Simulation summary

| Crystal | Case | Functional | Remark | Quantum tunnelling correction factor at 100 °C from the Eckart model for the highest transition state | Quantum tunnelling correction factor at 200 °C from the Eckart model for the highest transition state | Quantum tunnelling correction factor at 300 °C from the Eckart model for the highest transition state | Quantum tunnelling correction factor at 400 °C from the Eckart model for the highest transition state |
|---|---|---|---|---|---|---|---|
| vapor-phase oxidative addition (OA) step PtCl2(CO)2 + Cl2 → PtCl4(CO)2 | - | ωB97M-V//ωB97X-D3(BJ) | spin-contaminated | 1.3 | 1.2 | 1.1 | 1.1 |
| the gas-phase protolysis Ti(CH3)Cl3 + HI → TiCl3I + CH4 | - | ωB97M-V//ωB97X-D3(BJ) | - | 1.1 | 1.1 | 1 | 1 |
| vapor-phase oxidative addition (OA) step RhH(PF3)3 + SiH2Cl2 → RhH(SiH2Cl)Cl(PF3)3 | - | ωB97M-V//ωB97X-D3(BJ) | - | 1 | 1 | 1 | 1 |
| the gas-phase reaction MoH2Cp2 + cyclo[CH2SiH2CH2SiH2] → MoH(CH2SiH2CH2SiH3)Cp2 | second reactant: a molecular model of a carbosilane ring of two Si; surface modeled: a low-k organosilicate | ωB97M-V//ωB97X-D3(BJ) | - | 1.1 | 1.1 | 1 | 1 |
| protonolysis reaction MoClF3(g) + HF(g) → MoF4(g) + HCl(g) | - | ωB97M-V//ωB97X-D3(BJ) | - | 1 | 1 | 1 | 1 |
| the gas-phase ligand exchange SiCl2(CH3)2 + Al(CH3)3 → SiCl(CH3)3 + Al(CH3)2Cl | - | ωB97M-V//ωB97X-D3(BJ) | - | 1 | 1 | 1 | 1 |
| gas-phase protolysis MoO2(acac)2 + H2O2 → MoO2(acac)(OOH) + Hacac | Hacac: acetylacetone (enol), acac: acetylacetonate | ωB97M-V//ωB97X-D3(BJ) | - | 1 | 1 | 1 | 1 |
| gas-phase abstraction Cu(P(CH3)3)(acac) + Cl → Cu(P(CH2)(CH3)2)(acac) + HCl | acac: acetylacetonate | ωB97M-V//ωB97X-D3(BJ) | - | 1 | 1 | 1 | 1 |
| gas-phase reaction between Pt(CH3)2(CO)2 and atomic O yielding Pt(CH2)(CH3)(CO)2 and OH by abstraction | - | ωB97M-V//ωB97X-D3(BJ) | - | 2.1 | 1.7 | 1.4 | 1.3 |
| exchange reaction SiH2ClCH2CH3(g) + Zn(C2H5)2(g) → SiH2(CH2CH3)2(g) + Zn(C2H5)Cl(g) | - | ωB97M-V//ωB97X-D3(BJ) | - | 1 | 1 | 1 | 1 |
| exchange reaction Ga(C2H5)3(g) + GeH4(g) → GaH(C2H5)2(g) + GeH3CH2CH3(g) | - | ωB97M-V//ωB97X-D3(BJ) | - | 1.1 | 1.1 | 1 | 1 |
| the gas-phase insertion SiHCl3 + GeH2 → GeH2ClSiHCl2 | - | ωB97M-V//ωB97X-D3(BJ) | - | 1 | 1 | 1 | 1 |
| protonolysis reaction Pt(OH)F5(g) + H2O(g) → Pt(OH)2F4(g) + HF(g) | - | ωB97M-V//ωB97X-D3(BJ) | - | 1 | 1 | 1 | 1 |
| gas-phase protolysis Ir(acac)(cod) + (CH3)2NNH2 → Ir(CH3N(CH3)NH)(cod) + Hacac | Hacac: acetylacetone (enol), acac: acetylacetonate, cod: 1,5-cyclooctadiene | ωB97M-V//ωB97X-D3(BJ) | - | 1 | 1 | 1 | 1 |
| bimolecular gas-phase abstraction step CH3 + Ti(CH3)Cl3 → CH3Cl + Ti(CH3)Cl2 | - | ωB97M-V//ωB97X-D3(BJ) | - | 1.5 | 1.3 | 1.2 | 1.1 |
| gas-phase protolysis TaH3Cp2 + HCl → TaH2Cp2Cl + H2 | - | ωB97M-V//ωB97X-D3(BJ) | - | 1.2 | 1.1 | 1.1 | 1.1 |
| gas-phase addition MoO2(pentane-2,4-dionato)2 + HI → MoO(pentane-2,4-dionato)2(OH)I | acac: acetylacetonate | ωB97M-V//ωB97X-D3(BJ) | - | 1 | 1 | 1 | 1 |
| exchange reaction WO2(CH3)Cl(g) + Al(CH3)3(g) → WO2(CH3)2(g) + Al(CH3)2Cl(g) | - | ωB97M-V//ωB97X-D3(BJ) | - | 1 | 1 | 1 | 1 |
| protonolysis reaction SiCl(CH3)2(OH)(g) + H2O(g) → SiCl(CH3)(OH)2(g) + CH4(g) | - | ωB97M-V//ωB97X-D3(BJ) | - | 2.9 | 1.8 | 1.5 | 1.3 |
| gas-phase silylation MgCp2 + SiH4 → Mg(SiH3)Cp + CpH | - | ωB97M-V//ωB97X-D3(BJ) | - | 2.6 | 1.8 | 1.5 | 1.3 |